DFT results

## orthorhombic YSc₄S₅ in Immm
r2SCAN meta-GGA results
volume: 18 Å³ per atom

## monoclinic K₃Na₂PuO₆ in C2/m
r2SCAN meta-GGA results
formation energy: -2.1 eV per atom